DFT results

1. V_Ge near the fully strained Si0.5Ge0.5/Si(001) heterointerface, at a depth of 2.1 Å in the Si0.5Ge0.5 from interface 1, with 2 Ge + 2 Si as nearest neighbors: r²SCAN (remark: one site in one model; the same calculation in HSE06 missed its lab check) 0/-1 CTL relative to the Si0.5Ge0.5 VBM 0.09 eV, -1/-2 CTL relative to the Si0.5Ge0.5 VBM 0.23 eV
2. a Si dangling bond (backed by one Ge, one O and one Si) near the interface of HfO2/SiO2 on Si0.5Ge0.5(001) strained to Si, 0.6 Å into the Si0.5Ge0.5 from interface 1, the upper (001) face of Si0.5Ge0.5 against SiO2: HISS (remark: one site in one model; the same calculation in HSE06 failed its lab check on Si and SiC) +1/0 CTL relative to the Si0.5Ge0.5 VBM 0.05 eV
3. interstitial H near the interface of SiO2 on Si0.5Ge0.5(001) strained to Si, 2.1 Å into the Si0.5Ge0.5 from interface 1, bonded to 2 Si at charge +1, bonded to 1 Si at charge -1: HSE06 (remark: one site in one model; a metastable level; includes a wider rearrangement of the stack; its depth differs with its charge; this method missed its lab check) 0/-1 CTL relative to the Si0.5Ge0.5 VBM 0.05 eV, thermodynamic transition level (0/-1), energy below the conduction band edge of Si0.5Ge0.5 0.68 eV, ε(0/-1) − E_VBM, a-SiO2 4.04 eV, E_CBM(a-SiO2) − ε(0/-1) 3.43 eV